According to r2SCAN meta-GGA, V on Ga's site in zinc-blende GaP [F-43m] (neutral, 2 unpaired electrons) has a d_V–P (4 nearest P) of 2.37 angstrom and a V–P bond-stretching stiffness for each of the 4 P atoms closest to V of 7.7 eV/Å².